When GdPdP (P63/mmc) is calculated with r2SCAN, the ε2^inter(0.5 eV) is 4.2, the ε2^inter(0.75 eV) is 1.8, the ε2^inter(1 eV) is 3.6, the ε2^inter(1.25 eV) is 13, the ε2^inter(1.5 eV) is 14 and the ε2^inter(2 eV) is 19. We ran r2SCAN on Er₂Rh₃Si (R3̄m) and found that its ε2^inter(0.5 eV) is 35, its ε2^inter(0.75 eV) is 41, its ε2^inter(1 eV) is 30, its ε2^inter(1.25 eV) is 32, its ε2^inter(1.5 eV) is 30 and its ε2^inter(2 eV) is 23. When ordered Ta₀.₅Nb₀.₅Au (Pmma) is calculated with r2SCAN, the ε2^inter(3 eV) is 16 and the ε2^inter(5 eV) is 11. We ran r2SCAN on YThAl₆ (P6̄m2) and found that its ε2^inter(3 eV) is 15 and its ε2^inter(5 eV) is 8.7.